TM predicts that an Au substitutional on Ga in chalcopyrite AgGaSe2 (1 in every 8 substituted) (remark: doubtful: it includes the strain energy of another functional's geometry) has a substitution energy of 2.87 eV.

MS1 predicts that monoclinic CsVS2(001) surface [C2/c, monoclinic] (10.3 Å thick film) has a net moment of 0.38 μB/atom.